[r²SCAN] Sn3WO6 [C2/c], (110)-oriented surface (remark: perhaps lowered by a distortion): surface formation energy = 0.24 J/m^2
[r²SCAN] Mg8PdPt2 [Immm], (110) surface: surface formation energy = 0.99 J/m^2